At the BLYP level, the (100) facet of LaRuNAs in No. 129 (thickness t = 6.1 Å) shows a density of states within about 0.2 eV of the Fermi level of 0.599 states/eV per atom. According to r2SCAN+rVV10, the Ta_Pt defect in PtTe in No. 166 (1-in-14 replacement) has a lattice constant a of 3.978 Å, a lattice constant c of 20.30 Å, a mean distance from the doped site to its 6 nearest neighbours of 2.692 Å and a change in volume per atom of 1.122 %. According to rVV10, the Si_As defect in ordered GaP0.5As0.25Sb0.25 in No. 6 (1-in-4 replacement) has a calculated gap between filled and empty levels of 0.000 eV. At the PBEsol+DMFT level, the Cr_Mn defect in MnFe2Si in No. 225 (1-in-8 replacement) shows a largest lasting moment of a d shell in the paramagnet of 2.703 μB and a largest instantaneous moment of a d shell of 3.042 μB. At the r²SCAN level, a neutral H interstitial in CdZn4SSe4 in I-4m2 (30-atom cell) shows a net spin moment of the cell of 0.969 μB and a largest spin moment on one atom of 0.118 μB. At the GGA-PBEsol level, the Cu_Fe defect in FePt2Ni in No. 123 (1-in-8 replacement) shows a density of states within about 0.4 eV of the Fermi level of 0.893 states/eV per atom, a spin polarisation near the Fermi level of -41.38 %, a net spin moment of the cell of 34.01 μB and a largest spin moment on one atom of 3.166 μB. At the HSE level, the Cd_Zn defect (site 4 of 4) in HgZn2SeTe2 in No. 6 (doped with 25% cadmium) shows a lattice constant a of 7.627 Å, a lattice constant b of 4.389 Å, a lattice constant c of 10.73 Å, a mean distance from the doped site to its 4 nearest neighbours of 2.786 Å and a change in volume per atom of 3.264 %. According to HSE12s, HfTi5Nb2N8 in I4/mmm has a density of states within about 0.4 eV of the Fermi level of 0.352 states/eV per atom. At the OFR2 level, Ta2NbW4 in No. 8 shows a density of states within about 0.4 eV of the Fermi level of 0.669 states/eV per atom. At the r²SCAN level, AgCo4MnTe5Se3 in Cm shows a formation energy of -0.3 eV/atom. According to PET-OMat-S (machine-learned potential), the (010) facet of ScPd6Ga2 in No. 12 (thickness t = 6.7 Å) (remark: doubtful: the cells may differ in a second way, such as a distortion that only some of them made, so their differences needn't come from the stated change) has a surface energy of 1.1 J/m2. According to HISS, Pb2AuI7 in No. 2 (remark: doubtful) has an electron effective mass of 0.79 m_e. According to GGA-PBEsol, the S_P defect (site 2 of 2) in Ga2NP in No. 1 (1-in-8 replacement) (remark: doubtful: it relaxed to a cell whose proportions differ from the given one's by over 8%) has a calculated widest gap near the Fermi level of 0.320 eV and a calculated gap between filled and empty levels of 0.000 eV. According to r²SCAN, MnAg3Se4 in I-42m has a density of states within about 0.2 eV of the Fermi level of 0.573 states/eV per atom, a spin polarisation near the Fermi level of 53.07 % and a largest spin moment on one atom of 3.431 μB. According to r²SCAN, the V_Si^{0} defect (site 3 of 5) in ordered Zr0.25Ti0.75Si0.875Ge0.125 in No. 8 (32-atom cell, chemical potentials of the pure elements) has a formation energy of 2.8 eV. At the r²SCAN level, a neutral In vacancy (site 3 of 5) in In5Ga3P8 in Cm (32-atom cell, from the pure elements) shows a formation energy of 4.5 eV. At the SevenNet-0 (machine-learned potential) level, the (110) facet of elpasolite Rb2NaCrF6 (thickness t = 8.9 Å) shows a surface energy of 0.4 J/m2. At the HSE level, RuCrO4 in No. 65 (remark: doubtful) shows a magnetic moment of 0.2 μB/atom. At the ωB97X level, Ba2UMnO6 in Fm-3m (remark: doubtful) shows a calculated widest gap near the Fermi level of 6.769 eV. At the PET-OMat-S (machine-learned potential) level, the V_Si^{0} defect in LaRh2ZnSi in No. 129 (30-atom cell, chemical potentials of the pure elements) shows a formation energy of 3.2 eV. At the r²SCAN level, the F_i^{0} defect in CdZnGeO4 in No. 8 (supercell of 28 atoms) shows a largest shift of a host atom of 0.190 Å. At the DD-RSH-CAM level, Cs2CuBrCl6 in No. 139 shows a calculated band gap of 1.8 eV. At the rVV10 level, the S_Te^{0} defect (site 2 of 2) in TeS in No. 19 (in the sulfur-rich limit, using a cell of 32 atoms) shows a formation energy of -0.1 eV. According to r²SCAN, the V_Ti^{0} defect (site 3 of 3) in ordered Zr0.625Ti0.375N in No. 10 (supercell of 32 atoms) has a mean outward shift of the defect site's first shell of neighbours of 0.109 Å and a largest shift of a host atom of 0.109 Å. According to r²SCAN, the (110) surface of IrCuO4 in I41md (6.6 Å film) has a density of states within about 0.2 eV of the Fermi level of 0.692 states/eV per atom. According to GGA-PBEsol, the (101) facet of tetragonal WO3 in No. 130 (thickness t = 11.0 Å) has a surface energy of 2.5 J/m2. At the rSCAN level, YLuSc2Ta4O16 in C2 (remark: doubtful: it includes the strain energy of another functional's geometry) shows an energy of mixing from LuScTa2O8 and YScTa2O8 in the C2 structure of 0.172 meV/atom. At the HSE level, the (11-20) surface of LaAuZnAs2 in P3m1 (6.5 Å film) (remark: doubtful: it includes the strain energy of another functional's geometry) shows a surface energy of 0.7 J/m2. According to rMS-RPBEl, the (110) facet of ordered Sn0.75Ge0.25Se in No. 13 (thickness t = 10.5 Å) has an ionization potential of 4.0 eV. According to PET-OMat-S (machine-learned potential), the (100) facet of KLiZnTe2 in No. 119 (thickness t = 4.3 Å) has a surface energy of 0.2 J/m2. According to r²SCAN, the V_Pd^{0} defect in Ti8Ru3Pd in No. 123 (48-atom cell, chemical potentials of the pure elements) has a formation energy of 2.5 eV. According to HISS+SOC, the (010) facet of Ca2GeS4 in No. 70 (thickness t = 12.1 Å) has an ionization potential of 7.2 eV.